dimerized Si(100) (2×1) carrying 1.7 Cl atoms/nm² on former H sites of an adlayer of one H per dimer atom, recoil ejection of SiCl from the surface, 10.16 eV of recoil energy imparted along the outward normal to the entire SiCl moiety, attached via 3 Si–Si bonds with its Si lying 1.95 Å beneath the topmost atom, 1.18 nm² simulation cell, 0 K, single run by r2SCAN molecular dynamics => force pulling the SiCl back (at 9.44 fs) 3.53 eV/Å, force pulling the SiCl back (at 19.55 fs) 4.86 eV/Å, force pulling the SiCl back (at 32.52 fs) 3.85 eV/Å, force pulling the SiCl back (at 47.51 fs) 2.09 eV/Å, force pulling the SiCl back (at 65.11 fs) 1.81 eV/Å, force pulling the SiCl back (at 87.11 fs) 1.46 eV/Å